Simulation summary

orthorhombic LaPO4 (lanthanum(III) phosphate) (Pnma) by r2SCAN -> electrons per atom (filled shells, O 2p) 4.9, band centre from the valence band top (filled shells, O 2p) -2.56 eV
tetragonal Zr10AlSnSb4 (I422) by r2SCAN -> electrons per atom (filled shells, Sn 5p) 3.0, band centre from the Fermi level (filled shells, Sn 5p) -3.20 eV, electrons per atom (filled shells, Sb 5s) 1.5, band centre from the Fermi level (filled shells, Sb 5s) -10.28 eV, electrons per atom (filled shells, Sb 5p) 3.6, band centre from the Fermi level (filled shells, Sb 5p) -3.68 eV